## t-hafnium oxide, (110) plane strained biaxially by -1.5%
WC results
computed energy gap: 4.56 eV
experiment: unstrained HfO2 (phase not stated): band gap 5.93 eV